Relaxed structures from a DFT study of the gas-phase abstraction Ru(C6H6)(chd) + Br → Ru(cyclo[CH2CHCHCHCHCH])(C6H6) + HBr; chd: 1,3-cyclohexadiene

They can include metastable forms and fragments. Learned potentials proposed many of the starting structures.

The reactants' complex (1 Br, 12 C, 14 H and 1 Ru atoms, doublet), relaxed in ωB97X-D3(BJ):
28
pbc="F F F"
Ru -0.196 -0.148 0.014
C 1.544 -1.119 0.701
H 2.527 -0.968 0.246
C 1.046 -0.254 1.714
H 1.626 0.599 2.079
C -0.333 -0.483 2.055
H -0.819 0.289 2.664
C -0.836 -1.903 2.282
H -1.935 -1.889 2.262
H -0.534 -2.241 3.289
C -0.295 -2.841 1.186
H 0.292 -3.672 1.616
H -1.127 -3.291 0.626
C 0.576 -2.063 0.208
H 0.842 -2.598 -0.712
C -0.555 2.751 -0.638
H -0.993 3.393 0.132
C 0.724 2.204 -0.442
H 1.303 2.469 0.445
C 1.281 1.364 -1.428
H 2.295 0.977 -1.311
C 0.55 1.085 -2.596
H 0.976 0.426 -3.357
C -0.704 1.668 -2.797
H -1.269 1.443 -3.704
C -1.255 2.5 -1.821
H -2.251 2.924 -1.965
Br -2.479 -0.621 -0.747
